Calculated properties

Formula, Case, Method, Remark, "ε(-1/-2) − E_VBM, In0.5Ga0.5As [eV]"
"As dangling bond (backed by one Al, one Ga and one In) with added Br near the interface of Al2O3 on As-terminated In0.5Ga0.5As(001)", "0.8 Å from interface 2 on the In0.5Ga0.5As side, bottom As-terminated In0.5Ga0.5As(001) surface in contact with Al2O3", HSE06, one site in one model; one charge is only metastable; a lower structure may be missing; the passivant doesn't stay bonded at the defect; includes a wider rearrangement of the stack; the defect moves or rebonds away from this site; this method missed its lab check, 0.87